DFT results

WMo2VS8 (space group P-6m2, hexagonal), neutral interstitial O, periodic cell with 36 atoms by r2SCAN+D3(BJ) -> largest displacement magnitude among host-lattice atoms 0.804 Å
Mg2Ir5B2As (space group P4/mbm), neutral As-on-Mg antisite, 40-atom cell, from the pure elements by SevenNet-0 (machine-learned potential) -> E_form 2.37 eV